Si adatom on Si-terminated fluorite CoSi2(311), bulk-truncated surface, most stable termination / r²SCAN + transition-state theory with r²SCAN vibrations (remark: this method missed its lab check on pure metals' adatoms; the vibrations may not be converged with the k-points; this ideal face wouldn't be stable in equilibrium) / decimal logarithm of the defect diffusivity in cm²/s for surface migration along [0-11] at 300 °C: -9.0
amorphous oxide of Ga and Zn in the atomic ratio 1:5, Ga atom (bonded to 4 O; 3.06 Å from the defect) at an O vacancy holding one H (charge -1; as H on metal; the missing O was bonded to 4 Zn; nearest metals Zn at 1.7 Å, Zn at 2.1 Å, Zn at 2.2 Å, Zn at 2.7 Å and Ga at 3.1 Å) / r²SCAN (remark: such values missed their lab check; a learned potential made the glass; it may ionize in a larger cell; metals trap two of the electrons, and in HSE06 such forms are almost never as stable as charge +1) / C_Q (e²qQ/h) of ⁷¹Ga: -18.2 MHz / asymmetry parameter of the nuclear quadrupole interaction: 0.84
clean NiAl(110) surface, surface Al atom (bonded to 6 Ni and 4 Al, and to Cl of the adsorbate; 0.1 Å below the adsorbate-free surface's top heavy atom; one of 3 alike) beside reacted WCl6 (split into Cl4W (on Al and Ni) and 2 × Cl (on Al and Ni)), θ = 1.08 nm⁻² / RPBE ΔSCF on r²SCAN+rVV10 geometries (remark: its lab check passed, but had no case like this; other products may be lower) / aluminum 2p3/2 core-electron binding energy shift (ΔCEBE) from the same level in the substrate: 0.43 eV
Ru(tmm)(CO) adsorbed on Ru(0001), tmm: trimethylenemethane / rev-vdW-DF2 / shortest bond from adsorbate Ru to surface Ru: 2.38 Å / minimum bond length from adsorbed-species carbon to surface ruthenium: 2.00 Å / d(C–H) in the adsorbate: 1.14 Å / C–C bond length in the adsorbate: 1.46 Å / length of the longest Ru-C bond within the adsorbed species: 2.11 Å / d(C–O) in the adsorbate: 1.19 Å
ZrO2 (zirconium(IV) oxide) (#29), Ru_Zr center / DD-RSH-CAM / distance between Ru and its nearest neighbor O in the +1 charge state: 1.86 Å / magnitude of the Ru displacement from its lattice site for defect charge +1: 0.31 Å / distance between Ru and its nearest neighbor O in the 0 charge state: 1.90 Å / magnitude of the Ru displacement from its lattice site for defect charge 0: 0.30 Å / distance between Ru and its nearest neighbor O in the -1 charge state: 2.00 Å / magnitude of the Ru displacement from its lattice site for defect charge -1: 0.28 Å
N_O in amorphous In-Ga-Zn-O (In:Ga:Zn = 3:1:2), originally fourfold-coordinated O site, 1.93 Å to Zn, 2.17 Å to In, 2.22 Å to Zn, 2.26 Å to In / HSE06 (relaxed in HSE06) (remark: a learned potential made the glass; not checked against measurements, and a related check on crystals missed; one site in one model) / (+/0) level's depth below the conduction band minimum: 0.50 eV / (0/−) level's depth below the conduction band minimum: 0.42 eV / (+/−) level relative to the valence band maximum: 1.61 eV / (+/0) level relative to the valence band maximum: 1.57 eV / (0/−) level relative to the valence band maximum: 1.65 eV
clean RuAl(110) surface, surface Ru atom (bonded to 6 Al and 4 Ru, and to C and O of the adsorbate; 0.1 Å above the adsorbate-free surface's top heavy atom; one of 2 alike) beside intact adsorbed Co(CO)3(NO), θ = 1.00 nm⁻² / PBEsol ΔSCF on r²SCAN+rVV10 geometries (remark: its lab check passed, but had no case like this; at best metastable, as a reacted form is lower) / ruthenium 3d5/2 core-electron binding energy shift (ΔCEBE) from the same level in the substrate: 0.18 eV
the gas-phase dissociative ionization e⁻ + SiH3(OPh) → SiH2(OPh)⁺ + H + 2 e⁻ / PBE0-D3(BJ)//ωB97X-D3(BJ) (remark: not checked against measurements) / reaction threshold energy from thermochemistry at 0 K: 10.84 eV
fluorinated monoclinic HfO2(001) with 7.6 × 10¹⁴ bridging F atoms/cm², surface Hf atom (bonded to 5 O and 2 F; 1.4 Å below the surface's top heavy atom; one of 4 alike) / HSE06 ΔSCF on r²SCAN+rVV10 geometries (remark: its lab check passed, but had no case like this; one of several forms of this termination; the surface is metastable, as it has a lower form; its calibration, in a metal, may not carry over; less sure for a transition metal in a compound) / vacuum-referenced Hf 4f7/2 core-level binding energy calibrated against one experimental peak: 22.91 eV
wurtzite gallium mononitride, N_i center, charge 0, spin 1/2, about Cs symmetry, nucleus: N with 1 N at 1.34 Å and 2 Ga at 1.88 to 1.90 Å, part of the defect and with the most spin / PBEsol on HSE06 geometries / isotropic ¹⁴N hfcc: 15.3 MHz / nitrogen-14 anisotropic hyperfine parameter (A∥ − a)/2: 28.0 MHz / C_Q(¹⁴N): -2.61 MHz / spin density integrated over the atom's Voronoi cell: 0.552 electrons
fluorinated beta-Ga2O3(010), 11.6 F/nm², reaction Ga* + DME(g) → Ga(DME)* (DME = 1,2-dimethoxyethane) at a top Ga atom (originally bonded to 3 F and 2 O), in-plane supercell area: 1.37 nm2 / RPBE//r²SCAN+rVV10 (remark: not checked against measurements; the surface is metastable, as it has a lower form) / reaction energy of ligand uptake: -0.02 eV
gas-phase dissociative electron attachment e⁻ + Si(O)Me → SiO + CH3⁻ / B2GP-PLYP-D3(BJ)//ωB97X-D3(BJ) (remark: not checked against measurements) / reaction threshold energy from thermochemistry at 0 K: 0.96 eV
amorphous Si3N4 with surface densities of 4.3 NH2 and 4.3 NH per nm², reaction N-H* + MoO2Cl2 → N-MoO2Cl* + HCl at a full inhibitor layer of butylamine (bound by BuNH2 → C4H11N*; 1.7 per nm²), 1.16 nm² periodic slab model / r²SCAN+rVV10 (remark: an unconfirmed saddle; one patch of a glass that a learned potential made; the slab has a lower form) / Bader net atomic charge of the reacting N at the saddle point: -1.49 e / Bader net atomic charge of the reacting H at the saddle point: 0.41 e / Bader net atomic charge of the reacting Mo at the saddle point: 2.52 e / Bader net atomic charge of the reacting Cl at the saddle point: -0.72 e
gas-phase dissociative electron attachment e⁻ + HNEt2 → CH3CHNHCH2CH3⁻ + H, parent molecule: diethylamine / PBE0-D3(BJ)//ωB97X-D3(BJ) (remark: not checked against measurements) / reaction threshold energy from thermochemistry at 0 K: 4.18 eV
bare Rh(111) surface, surface Rh atom (bonded to 9 Rh, and to Cl of the adsorbate; level with the adsorbate-free surface's top heavy atom; one of 4 alike) beside reacted SiMe2Cl2 (split into C2H6ClSi (on Rh) and Cl (on Rh)), θ = 1.01 nm⁻² / r²SCAN on r²SCAN+rVV10 geometries (remark: other products may be lower) / ground-state QTAIM charge of Rh: 0.06 e / Rh Bader charge (core-hole state, incl. hole charge): -0.06 e / spread of initial-state Rh 3d5/2 binding-energy shifts over like sites (maximum minus minimum): 0.14 eV
4H-SiC (P63mc), Ru on Si's site, on the 2b site with 4 C neighbours at a mean 1.89 Å / DD-RSH-CAM / emission FWHM at room temperature for electron capture in charge state +1: 0.37 eV